DFT results

| crystal | symmetry | case | measured | theory | remark | result |
|---|---|---|---|---|---|---|
| elementary step MoH2(ads) + H(ads) → MoH(ads) + H2(ads) on the Si-terminated (110) surface of Mo3Si | - | - | - | harmonic transition-state theory on RPBE//rev-vdW-DF2 | - | log10 of the forward rate constant in s⁻¹ at 200 °C, per site at unit coverages 11.4; log10 of the forward rate constant in s⁻¹ at 300 °C, per site at unit coverages 11.8; log10 of the forward rate constant in s⁻¹ at 400 °C, per site at unit coverages 12.1; common logarithm of the rate constant of the back reaction in s⁻¹ per site, at 300 °C and unit coverages 11.4 |
| amorphous In-Ga-Zn-O (In:Ga:Zn = 2:1:2) | - | O atom (neighbours Zn at 1.95 Å (which has 4 O), In at 2.09 Å (6 O), In at 2.16 Å (6 O), In at 2.26 Å (6 O)), pristine, quenched model 2 | - | r²SCAN | not checked against measurements; a learned potential made the glass | initial-state O 1s binding energy relative to the average for oxygen in the defect-free film -0.06 eV |
| Al3Ta | I4/mmm | (213) surface, outer planes as cut: Al/Al/Al/Ta at depths of 0.0/0.4/0.7/1.1 Å, axes: 3.8 × 3.8 × 8.6 Å | Al3Ta (phase not stated): work function 3 eV (1500 K, approximate) | optB88-vdW//rev-vdW-DF2 | not checked against measurements | vacuum work function 4.5 eV |
| anatase titania | - | F_O, charge +1, atom: Ti with 5 O at 1.87 to 1.94 Å and 1 F at 2.20 Å, 2.2 Å from the defect | - | HSE06 ΔSCF on r2SCAN geometries | such values missed their lab check, which had only other elements | Ti 2p core-level shift relative to the perfect crystal 0.19 eV |
| amorphous Ga-Zn oxide (Ga:Zn = 1:2) | - | Zn atom (bonded to 4 O; 2.96 Å from the defect) at an O vacancy holding one H (charge -1; as H on metal; the missing O was bonded to 1 Ga and 3 Zn; nearest metals Zn at 1.5 Å, Zn at 1.6 Å, Zn at 1.8 Å, Zn at 2.0 Å and Zn at 3.3 Å) | - | r²SCAN | not checked against measurements; a learned potential made the glass; metals trap two of the electrons, and in HSE06 such forms are almost never as stable as charge +1; without the cell's charged background, about 0.2 eV higher per unit of positive charge; with the core hole its sign may differ | initial-state Zn 1s binding energy relative to the average for zinc in the defect-free film -0.18 eV; Zn 1s binding energy shift without final-state effects, relative to the same atom in the absence of the defect -0.14 eV |
| Mg in place of Ti paired with a vacancy of O at the 180° domain wall on (100) in tetragonal BaTiO3 | - | with a and b clamped to SrTiO3, charge 0, defect at (0.5, 0.5, 0.5) and (0.5, 0.5, 0) of the non-polar parent's cell, one defect per 65 Å² of wall | - | r2SCAN+rVV10 | - | shortest bond length of Mg at its most favorable position at the domain wall 1.98 angstrom; Bader charge of Mg at its most stable site at the domain wall 1.74 e; shortest bond distance around Mg in the more stable domain 1.98 angstrom; net Bader charge of Mg in the lower-energy domain 1.74 e |
| reaction Cu(P(CH3)3)(Cp)* + O* → Cu(cyclo[CCHCHCHCH])(P(CH3)3)* + OH* on Cu(111) | - | - | - | harmonic transition-state theory on optB88-vdW//rev-vdW-DF2 | the same calculation in rev-vdW-DF2 missed its lab check on barriers | common logarithm of the rate constant of the back reaction in s⁻¹ per site, at 300 °C and unit coverages 3.1 |
| aqueous [Ga(C3H2O4)(OH)(H2O)3] | - | octahedral, singlet, ligand bound by 2 carboxyl O; ligand, in any protonation state: malonate | - | B3LYP-D4/C-PCM with no outer waters | - | highest harmonic frequency 3824 cm-1 |